[HSEsol] SrTiO3 in P4mm, tetragonal, at 6 GPa: computed smallest valence-to-conduction band gap at the same k-point = 3.627 eV; vs measured: SrTiO3 (cubic perovskite) at ambient pressure: smallest direct gap 3.75 eV (298 K, Gamma-Gamma)
[PET-OMat-S (machine-learned potential)] Al4Ga4Sb5As3 in P3m1: Voigt–Reuss–Hill shear modulus = 30.32 GPa, VRH Young's modulus = 75.69 GPa, C11 = 93.20 GPa, C12 = 33.63 GPa, C13 = 21.37 GPa, C33 = 111.7 GPa
[PBE] MgZn3Cd2O6 in Cm, +1% biaxial strain in the (100) plane: electron band mass = 0.13 m₀
[WC] Nb6AlAs in Pm-3, cubic, on the lattice of Nb6AlSb: average DOS within approximately ±0.2 eV of the Fermi level = 1.307 states/eV per atom
[PBE+U] Sr4Co3ReO12 in P4/mmm, tetragonal: net magnetic moment μ = 0.10 μB/atom
[PBE] Sn2CO6 in C2, monoclinic: formation energy from the elements = -1.21 eV per atom
[PBE] YNbO4 in P21, monoclinic: electron band mass = 1.98 m₀
[PBEsol] Zr2N in P42/mnm, tetragonal, -4.5% biaxial strain in the (001) plane, other dimensions held: mean nearest-neighbour (NN) spacing = 2.140 Å, shortest N nearest-neighbour distance = 2.140 Å, maximum distance from N to its first-shell neighbors = 2.212 Å
[PBE0] CuPt-ordered In0.5Ga0.5As: computed smallest valence-to-conduction band gap at the same k-point = 1.040 eV; vs measured: In0.5Ga0.5As (alloy, F-43m): band gap 0.72 eV (polycrystal, 300 K, direct, n = 5e16 to 2.5e18 cm-3, photoconductivity)
[LDA] TaSi5C6 in P3m1, trigonal (remark: doubtful: it includes the strain energy of another functional's geometry): formation energy from the elements = -0.12 eV per atom
[MS2] InGa4Sb5 in Cm (remark: doubtful: it includes the strain energy of another functional's geometry): formation energy from the elements = -0.11 eV per atom
[MACE-MPA-0 (machine-learned potential)] BaCaTi2O6 in Pm, monoclinic: cell volume per atom = 12.7 Å3/atom
[PBEsol] CaZrO3 in Cm, monoclinic, -2.4% biaxial strain in the (010) plane (remark: doubtful): directional harmonic mean hole mass ⟨1/m_h*⟩⁻¹ = 3.711 m₀
[PET-OMat-S (machine-learned potential)] Mg2Cd3SeTe4 in Cm, monoclinic: cell volume per atom = 34.0 Å3/atom
[r²SCAN+rVV10] Ta2O5 in Pmm2: directional harmonic mean hole mass ⟨1/m_h*⟩⁻¹ = 1.800 m₀
[rigid-ion Morse (force field)] MgZn2O3 in Cm, monoclinic, Cm order with 39% unlike pairs: cell volume per atom = 11.8 Å3/atom
[GFN1-xTB (tight binding)] 19H-SiC, -2.4% biaxial strain in the (0001) plane: electron band mass = 0.59 m₀; vs measured: unstrained SiC (alpha, wurtzite, P63mc): electron mass 0.6 m_e (300 K)
[optB88-vdW] InLiH2F2 in R3m: electron band mass = 0.56 m₀
[revPBE] Ti3Fe6Sn2C in P-3m1, trigonal (remark: doubtful: it includes the strain energy of another functional's geometry): formation energy from the elements = 0.20 eV per atom
[PBE+D3(BJ)] W2Mo2S7Se in Cm, monoclinic, +0.5% uniaxial strain along [001]: a = 24.98 Å, cell length b = 3.164 Å, cell length c = 5.510 Å, calculated density = 6.745 g/cc, mean nearest-neighbour (NN) spacing = 2.413 Å, shortest S nearest-neighbour distance = 2.397 Å
[PBEsol] MnFe2Ni9 in P4/mmm: net magnetic moment μ = 1.20 μB/atom
[PET-OMat-S (machine-learned potential)] Mg3Zn5S7Se in P3m1, trigonal, +2% biaxial strain in the (11-20) plane, other dimensions held: E(ε) − E(0) = 7.317 meV/atom, average in-plane normal stress (+ tensile, − compressive) = 2.605 GPa
[PBEsol] LiFePO4 in Pnma, orthorhombic, +1% biaxial strain in the (001) plane: maximum distance from Li to its first-shell neighbors = 2.218 Å, ε_zz (z normal to the (001) plane) = -0.627 %
[PBEsol] ScTi3N4 in Cmmm, orthorhombic: formation energy from the elements = -2.00 eV per atom